Rb2SnF6 in P-3m1 by r²SCAN (remark: doubtful: it includes the strain energy of another functional's geometry) -> formation enthalpy -2.99 eV atom⁻¹
BaNbMnAs2 in I-4m2 by PBEsol -> formation enthalpy -0.67 eV atom⁻¹
Zr2TaNbN4 in Pmm2 by PET-OMAD-S (machine-learned potential) -> formation enthalpy -1.65 eV atom⁻¹
ordered CrBr1.5Cl1.5, two-dimensional (2D) nanosheet by PET-OMat-S (machine-learned potential) -> formation enthalpy -1.16 eV atom⁻¹